DFT results

Compound  Space group  Case  Method  Result
In5GaSb6  P3m1  -  GGA-PBEsol  lowest optical phonon at the zone centre (negative if imaginary) 22.07 cm⁻¹; mean lattice thermal conductivity at 300 K 7.954 W/(m K); lattice thermal conductivity across the c axis at 300 K 8.306 W/(m K); mean lattice thermal conductivity at 300 K with a single isotope of each element 7.995 W/(m K)
TiRu4Al3  P4/mmm  -  PET-OMat-S (machine-learned potential)  lowest optical phonon at the zone centre (negative if imaginary) 113.5 cm⁻¹
WNi4  I4/m  +2.4% uniaxial strain along [110], other dimensions held  PET-OMAD-S (machine-learned potential)  lowest optical phonon at the zone centre (negative if imaginary) 165.3 cm⁻¹
Ir3Ga2Al  P4/mmm  +1.5% biaxial strain in the (001) plane  HSE  lowest optical phonon at the zone centre (negative if imaginary) 69.33 cm⁻¹